## Al1 Ga2 N2 Sb1 in #156
TPSS results
remark: doubtful
DOS within ~0.2 eV of EF: 0.225 states/eV per atom

## Hf1 N3 Ti1 Zr1 in #156, +1% (0001) biaxial strain, out-of-plane dimension fixed
SCAN results
DOS within ~0.2 eV of EF: 0.340 states/eV per atom

## C3 Sc1 Zr2 in #139, (110) in-plane biaxial strain of +3%
BLYP results
DOS within ~0.2 eV of EF: 0.373 states/eV per atom
strain energy: 26.87 meV per atom
average in-plane stress (tensile positive): 9.965 GPa

## Al1 Ga1 N1 P1 in #6, under +4.5% shear between [010] and [100]
r2SCAN+D3(BJ) results
DOS within ~0.2 eV of EF: 0.054 states/eV per atom